Simulation summary

- Ca3SeS2 (Immm): DFT (r2SCAN) m$_{e}$*[010] 0.41 mₑ, electron effective mass along [100] 0.43 mₑ, m$_{e}$* along c 0.44 mₑ
- U$_{3}$Co$_{2}$Ge$_{7}$ (uranium cobalt germanide) (Cmmm): DFT (r2SCAN) U 6d partial density of states at the Fermi level per eV per U atom 0.21, U 5f partial density of states at the Fermi level per eV per U atom 0.81, Co 3d partial density of states at the Fermi level per eV per Co atom 0.41, Ge 4s partial density of states at the Fermi level per eV per Ge atom 0.016, Ge 4p partial density of states at the Fermi level per eV per Ge atom 0.11
- intermetallic Y$_{2}$Au$_{4}$Zn$_{3}$In (P$\bar{4}$m2): DFT (r2SCAN) λ at the reflectance dip 420 nm, dip reflectivity R$_{dip}$ 40 %
- intermetallic Ca$_{2}$PdAu$_{3}$Al$_{4}$ (P$\bar{4}$m2): DFT (r2SCAN) Bader partial charge averaged over Ca sites 1.44 e, Bader partial charge averaged over Pd sites -1.53 e, Bader partial charge averaged over Au sites -2.63 e, Bader partial charge averaged over Al sites 1.63 e
- PON$_{9}$ (P2$_{1}$/c): r²SCAN+rVV10 average Bader volume of P 3.5 Å3, average Bader volume of O 18.5 Å3, average Bader volume of N 13.8 Å3
- intermetallic PdPt$_{5}$Ga$_{2}$ (Pbam): DFT (r2SCAN) N(E$_{F}$) including spin-orbit coupling 0.65 per eV per atom
- Cs$_{2}$PuI$_{2}$Br$_{4}$ (C2/m): r²SCAN+U electric field gradient V$_{zz}$ at Cs 0.97 ×10²¹ V/m², (V$_{xx}$ − V$_{yy}$)/V$_{zz}$ at the Cs site 0.40, absolute value of eQV_zz/h at the cesium nucleus 0.080 MHz, Cs NQR frequency ν$_{NQR}$ (highest line) 0.017 MHz, electric field gradient V$_{zz}$ at I 18.1 ×10²¹ V/m², (V$_{xx}$ − V$_{yy}$)/V$_{zz}$ at the I site 0.09
- MnNiRh4Ga2 (P4/mmm): DFT (r2SCAN) interband part of Im ε(ω) at a photon energy of 3 eV 15, interband part of Im ε(ω) at a photon energy of 5 eV 6.2
- Cs$_{2}$RhVS$_{4}$ (cesium rhodium vanadium sulfide) (Fddd): r²SCAN+rVV10 net magnetic moment μ 0.00 μB per atom
- CuScTeO$_{6}$ (P4$_{2}$nm): DFT (r2SCAN) effective mass of electrons 11.00 mₑ
- ZrCu6Si2 (P4/mmm): DFT (r2SCAN) interband part of Im ε(ω) at a photon energy of 0.5 eV 89, interband part of Im ε(ω) at a photon energy of 0.75 eV 56, interband part of Im ε(ω) at a photon energy of 1 eV 37, interband part of Im ε(ω) at a photon energy of 1.25 eV 29, interband part of Im ε(ω) at a photon energy of 1.5 eV 20, interband part of Im ε(ω) at a photon energy of 2 eV 11
- BaFeN$_{3}$ (barium iron nitride) (Cmcm): r²SCAN shifted to the HSE06 gap a-axis refractive index at 589 nm 5.21, index of refraction along b at a wavelength of 589 nm 3.35, c-axis refractive index at 589 nm 3.22